PbAt2 (R-3m), sheet, 2 layers by HSE06 hybrid DFT -> ionisation energy 6.20 eV
SSeSn (P6₃mc), two-dimensional crystal, 2-layer slab by rev-vdW-DF2 (remark: doubtful) -> ionisation energy 6.52 eV